Calculated properties

amorphous GaZnO_x (Ga/Zn = 1/2), H atom (neighbours Ga at 1.65 Å (which has 3 O), Zn at 1.95 Å (3 O); nearest O at 2.82 and 2.83 Å) at an O vacancy holding two H (charge +2; as one H on metal and a hydroxyl; the missing O was bonded to 1 Ga and 3 Zn; nearest metals Ga at 1.7 Å, Zn at 2.1 Å, Zn at 2.3 Å, Zn at 2.9 Å and Ga at 3.4 Å) by HSE06 on r²SCAN geometries (remark: such values missed their lab check, which had only other elements; a learned potential made the glass) -> NQCC C_Q for ²H 0.063 MHz, asymmetry parameter of the nuclear quadrupole interaction 0.25
amorphous InGaO_x (In/Ga = 1/2), H atom (neighbours Ga at 1.80 Å (which has 4 O), In at 1.96 Å (5 O), In at 2.10 Å (5 O); nearest O at 2.40 and 2.40 Å) at interstitial H (charge -1; as H on metal; nearest metals Ga at 1.8 Å, In at 2.0 Å, In at 2.1 Å, Ga at 3.0 Å and Ga at 3.6 Å) by r²SCAN (remark: such values missed their lab check, which had only other elements; a learned potential made the glass; usually not the lowest form at this charge; the sign means little, as η is near 1) -> NQCC C_Q for ²H 0.045 MHz, asymmetry parameter of the nuclear quadrupole interaction 0.93
amorphous Ga-Zn oxide (Ga:Zn = 5:1), H atom (neighbours Ga at 1.54 Å (which has 4 O), Ga at 2.07 Å (3 O); nearest O at 2.55 and 2.64 Å) at an O vacancy holding one H (charge -1; as H on metal; the missing O was bonded to 3 Ga; nearest metals Ga at 1.6 Å, Ga at 1.7 Å, Ga at 2.2 Å, Ga at 3.2 Å and Ga at 3.3 Å) by LAK on r²SCAN geometries (remark: such values missed their lab check, which had only other elements; a learned potential made the glass; metals trap two of the electrons) -> NQCC C_Q for ²H 0.092 MHz, asymmetry parameter of the nuclear quadrupole interaction 0.12
amorphous phase of In-Ga-Zn-O with 2:3:1 cation stoichiometry, H atom (of a hydroxyl; nearest O at 0.977 and 2.20 Å; its O has Ga at 1.90 Å (which has 5 O), In at 2.22 Å (6 O), In at 2.54 Å (4 O)) at interstitial H (charge -1; as a hydroxyl; nearest metals Ga at 2.3 Å, In at 2.7 Å, In at 2.8 Å, In at 3.1 Å and Ga at 3.2 Å) by HSE06 on r²SCAN geometries (remark: such values missed their lab check, which had only other elements; a learned potential made the glass; it may ionize in a larger cell; metals trap two of the electrons, and in HSE06 such forms are almost never as stable as charge +1) -> NQCC C_Q for ²H 0.266 MHz, asymmetry parameter of the nuclear quadrupole interaction 0.07
amorphous In-Zn oxide (In:Zn = 1:2), H atom (of a hydroxyl; nearest O at 0.987 and 1.78 Å; its O has Zn at 2.00 Å (which has 5 O), In at 2.15 Å (5 O)) at an O vacancy holding two H (charge +2; as one H on metal and a hydroxyl; the missing O was bonded to 2 In and 1 Zn; nearest metals Zn at 1.9 Å, In at 2.0 Å, In at 2.0 Å, In at 3.2 Å and Zn at 3.9 Å) by LAK on r²SCAN geometries (remark: such values missed their lab check, which had only other elements; a learned potential made the glass) -> NQCC C_Q for ²H 0.226 MHz, asymmetry parameter of the nuclear quadrupole interaction 0.01
amorphous In-Ga-Zn oxide (In:Ga:Zn = 2:1:3), H atom (of a hydroxyl; nearest O at 0.986 and 1.79 Å; its O has Ga at 1.94 Å (which has 4 O), Zn at 2.03 Å (4 O), Zn at 2.28 Å (5 O)) at interstitial H (charge -1; as a hydroxyl; nearest metals Zn at 2.4 Å, Ga at 2.4 Å, Zn at 2.4 Å, Zn at 2.7 Å and Ga at 3.1 Å) by r²SCAN (remark: such values missed their lab check, which had only other elements; a learned potential made the glass; it may ionize in a larger cell; metals trap two of the electrons, and in HSE06 such forms are almost never as stable as charge +1) -> NQCC C_Q for ²H 0.227 MHz, asymmetry parameter of the nuclear quadrupole interaction 0.04
amorphous InGaO_x (In/Ga = 1/1), H atom (neighbours Ga at 1.64 Å (which has 3 O), In at 1.85 Å (3 O); nearest O at 2.69 and 2.73 Å) at an O vacancy holding one H (charge -1; as H on metal; the missing O was bonded to 1 In and 2 Ga; nearest metals Ga at 1.7 Å, In at 2.0 Å, Ga at 3.0 Å, Ga at 3.5 Å and Ga at 3.5 Å) by LAK on r²SCAN geometries (remark: such values missed their lab check, which had only other elements; a learned potential made the glass; it may ionize in a larger cell; metals trap two of the electrons, and in HSE06 such forms are almost never as stable as charge +1; includes a lasting rearrangement of the glass) -> NQCC C_Q for ²H 0.088 MHz, asymmetry parameter of the nuclear quadrupole interaction 0.25
amorphous In-Ga-Zn oxide (In:Ga:Zn = 2:1:1), H atom (of a hydroxyl; nearest O at 0.977 and 1.73 Å; its O has Ga at 1.91 Å (which has 5 O), Zn at 2.15 Å (4 O)) at interstitial H (charge -1; as a hydroxyl; nearest metals Ga at 2.4 Å, In at 2.5 Å, Ga at 2.7 Å, Zn at 2.7 Å and In at 2.7 Å) by HSE06 on r²SCAN geometries (remark: such values missed their lab check, which had only other elements; a learned potential made the glass; metals trap two of the electrons, and in HSE06 such forms are almost never as stable as charge +1; includes a lasting rearrangement of the glass) -> NQCC C_Q for ²H 0.242 MHz, asymmetry parameter of the nuclear quadrupole interaction 0.07